Simulation summary

MS2 gives a sheet of SnSSe (+2.25% uniaxial strain in its plane, at right angles to a shortest lattice vector) a mean electron effective mass of 0.37 electron masses.
GGA-PBE gives ordered Sn₀.₅Ge₀.₂₅Si₀.₂₅ (R3m) (ε_biax = +2.4% in the (0001) plane) a lattice constant a of 4.449 Å, a lattice constant c of 21.04 Å, a density of 4.669 g/cm³, a mean distance to the nearest neighbour of 2.666 Å, a shortest distance from Sn to its first shell of neighbours of 2.638 Å and a longest distance from Sn to its first shell of neighbours of 2.712 Å.
rigid-ion Morse (force field) gives ZrO₂ (P4₂/nmc) (ε_biax = -1.2% in the (110) plane) (remark: doubtful) an energy relative to the unstrained cell of 7.615 meV/atom and a mean in-plane stress, positive in tension of -9.430 GPa.
rVV10 gives ordered SnS₀.₂₅Se₀.₇₅ (Cc) (remark: doubtful: the k-mesh, or the interpolation on it, may be too coarse) a volume of 27.8 Å³ per atom.
GGA-PBEsol predicts that Mg₂Pb₂TeSe₃ (R3m) (remark: without LO-TO splitting) has a highest zone-center phonon frequency of 285 cm⁻¹.
GGA-PBEsol predicts that Sr₂NiMoO₆ (Fm3̄m) (ε_biax = -1% in the (001) plane) has a density of 5.999 g/cm³, a mean distance to the nearest neighbour of 2.078 Å, a shortest distance from Sr to its first shell of neighbours of 2.735 Å, a longest distance from Sr to its first shell of neighbours of 2.761 Å and a strain normal to the (001) plane of 0.856 %.
CHGNet 0.3.0+D3(BJ) (machine-learned potential) predicts that MgPbGe₂N₄ (Cm) (under an applied pressure of 2 GPa) has a volume of 13.2 Å³ per atom.
optB88-vdW gives ZrSiC₂ (P6₃mc) (ε_biax = -1% in the (0001) plane) a hole mass (harmonic mean over directions) of 0.653 m_e, an energy relative to the unstrained cell of 2.801 meV/atom and a mean in-plane stress, positive in tension of -3.255 GPa.
PET-OMAD-S (machine-learned potential) gives Cs₂Sn₄Cl₅Br₅ (Cm) (under uniaxial strain of +2.4% in the [100] direction) a volume of 31.7 Å³ per atom.
revTPSS predicts that KTaSe₃ (Pm3̄m) has a density of states within about 0.2 eV of the Fermi level of 0.410 states/eV per atom.
SCAN gives In2O3 (Pnma) (remark: doubtful: it includes the strain energy of another functional's geometry) an energy relative to the Ia-3 structure of 223.0 meV/atom.
GGA-PBEsol gives BaTe₃ (P4̄2₁m) (under uniaxial strain of +1.2% in the [100] direction) an energy relative to the unstrained cell of 0.422 meV/atom and a uniaxial stress, positive in tension of 0.339 GPa.